HSE06 predicts that a (11-20)-cut slab of AlAu6Ba2Mg (about 10 Å thick (on the ordered crystal's own axes), with Ag for the outermost Au) has a WF of 3.7 eV.